Computed values

Calculations on TiCuAl [Imma] with PBEsol (remark: without LO-TO splitting) yield a maximum zone-center phonon frequency (no LO-TO splitting) of 499 1/cm.

With r2SCAN, we obtain for In6C3N2 [R-3m] a ΔH<sub>f</sub> of 0.55 eV/atom.

With PET-OMat-S (machine-learned potential), we obtain for Ni<sub>2</sub>CdZnSe<sub>4</sub> [I-42m, tetragonal] a lowest zone-center optical phonon frequency (negative if imaginary) of 53.96 1/cm.

Calculations on CdHgZn<sub>2</sub>Te<sub>4</sub> [Cm, monoclinic] ((001)-plane biaxial strain: +0.5%) with PBEsol yield a volume per atom of 31.2 Å3/atom.